Lu2GaScSe6 (P-6m2) | MACE-MPA-0 (machine-learned potential) | energy of formation -1.35 eV/atom